Simulation summary

CH3CN adsorbed on Ir(111) by rev-vdW-DF2 => minimum adsorbate–surface C–Ir distance 2.04 Å, minimum adsorbate–surface N–Ir distance 2.01 Å, C–H bond distance in the adsorbate 1.10 Å, length of the C–C bond in the adsorbed state 1.50 Å, C–N bond distance in the adsorbate 1.34 Å